| formula | symmetry | theory | lowest zone-center optical phonon frequency (negative if imaginary) [cm^-1] |
|---|---|---|---|
| VTaNbN$_{3}$ | P3m1 | PET-OMat-S (machine-learned potential) | 99.86 |